Simulation summary

Calculations on Ta in the Σ7 (0001) twist grain boundary of HCP Ru (X_Ru substitutional at the GB, distance to GB plane 3.2 Å, one X atom per 1.33 nm²) with r2SCAN (remark: this method missed its lab check) yield an impurity segregation energy with respect to the substitutional position in bulk Ru (negative = attractive) of 0.03 eV.